Calculated properties

With PET-OMAD-S (machine-learned potential), we obtain for tetragonal AlGa₄Cu (space group I4/mcm, #140) an enthalpy of formation of -0.05 eV per atom. With GGA-PBEsol, we obtain for a neutral Pt-site vacancy (V_Pt) in tetragonal Pt₂CoFe₅ (space group I4/mmm, #139) (supercell size: 32 atoms) an average outward movement of the atoms coordinating the defect site of -0.064 Å and a largest displacement of a host atom of 0.080 Å. Calculations on the hexagonal perovskite cesium vanadium trichloride (112̄0) surface (film thickness 10.8 Å) with r²SCAN+rVV10 (remark: not the ground state) yield a maximum site-projected spin moment of 2.622 Bohr magnetons. With HSE, we obtain for a neutral Ga vacancy (site 3 of 7) in Ga7NP2As4 (space group P1) (28-atom cell) a calculated E_LUMO − E_HOMO of 0.000 eV.